Computed values

crystal  space group  case  functional  result
tetragonal MgPd11P2  No. 123  (112) surface  r²SCAN  surface formation energy 1.52 J m⁻²
vertical bismuth selenide/hafnium disulfide heterostructure of monolayers  -  -  r2SCAN+rVV10  binding energy per unit area 13.5 meV Å⁻²; d_interlayer 3.32 angstrom; interlayer dipole step -0.0416 eV
vertical molybdenum disulfide/phosphorene heterostructure of monolayers  -  -  r2SCAN+rVV10 with HSE06 band edges  conduction band offset (MoS2 relative to phosphorene) -0.301 eV
ScTaB3  Cmcm  -  r²SCAN  volume per atom 10.4 Å3/atom
I4mm Pb2ZrTiO6(110) [perovskite (100)] on Ibam Ba2ZnAs2(110)  -  -  r2SCAN+rVV10  separation work 0.872 J m⁻²; minimum interfacial distance 2.67 angstrom; dipole potential step across the interface 0.507 eV
PrCd (110) on calcium sulfide (100)  -  -  r2SCAN+rVV10  minimum interfacial distance 3.01 angstrom; dipole potential step across the interface 0.992 eV
Ia-3 Y2O3(110) on Fd-3m C(100)  -  -  r2SCAN+rVV10 with HSE06 band edges  valence band offset (Y2O3 relative to C) -2.37 eV; conduction band offset (Y2O3 relative to C) -1.99 eV
SiGe (110) with a thorium dioxide (110) overlayer, coincidence cell 2  -  -  r2SCAN+rVV10 with HSE06 band edges  valence band offset (ThO2 relative to SiGe) -2.76 eV; conduction band offset (ThO2 relative to SiGe) 2.26 eV
calcium fluoride (110) on bismuth oxychloride (001), coincidence cell 2  -  -  r2SCAN+rVV10  separation work 0.228 J m⁻²; minimum interfacial distance 2.96 angstrom; dipole potential step across the interface -0.00126 eV
vertical molybdenum diselenide/MoSi2N4 heterostructure of monolayers  -  -  r2SCAN+rVV10 with HSE06 band edges  conduction band offset (MoSe2 relative to MoSi2N4) -0.206 eV
gold (111) on vanadium dihydride (111)  -  -  r2SCAN+rVV10  separation work 2.23 J m⁻²; minimum interfacial distance 2.49 angstrom; work function difference (Au minus VH2) 0.624 eV
yttrium (0001) on a scheelite-type YLF (101) substrate  -  -  r2SCAN+rVV10 with HSE06 band edges  E_c − E_F at the interface 2.27 eV